compound & symmetry & method & magnetic moment [μB/atom] \\
\hline
Bi6Cr2O15 & Ccc2 & r2SCAN+rVV10 & 0.00 \\